Calculated properties

The initial uptake of bis(ethylcyclopentadienyl)ruthenium with no inhibitor on bare Ru(0001) versus hydroxylated wurtzite ZnO(0001), with 5.6 bridging OH per nm² (precursor pressure of 10 Pa) was studied in transition-state theory on optB88-vdW//r2SCAN+rVV10 (no better than guessing on published processes) (remark: r2SCAN+rVV10 missed its lab check on sticking probabilities; first steps on ideal surfaces, not a film's selectivity; the limits are for a further step that takes 1 s or no time; this approach missed its lab check on selectivity; uptake on Ru(0001) may be too high; uptake on ZnO may be too high), where its lower limit of log_10[R_uptake(Ru(0001))/R_uptake(ZnO)] at 250 °C equals 8.4, its lower limit of log_10[R_uptake(Ru(0001))/R_uptake(ZnO)] at 350 °C equals 7.7, its upper bound on log10 of the uptake-rate ratio, Ru(0001) to ZnO, at 250 °C equals 10.0 and its upper bound on log10 of the uptake-rate ratio, Ru(0001) to ZnO, at 350 °C equals 9.7.